transition state of the gas-phase protolysis Al(CH3CH(CH3)O)(CH3)2 + PH3 → Al(CH3)2(PH2) + CH3CH(CH3)OH, singlet path
functional: ωB97X-D3(BJ)
distance between the Al and O atoms of the bond being broken: 1.84 Å
breaking-bond Al-O MBO: 0.71
distance between the H and P atoms of the bond being broken: 1.72 Å
breaking-bond H-P MBO: 0.50
Al-P distance (forming bond): 2.65 Å
Mayer bond order (MBO) of the Al–P bond being formed: 0.50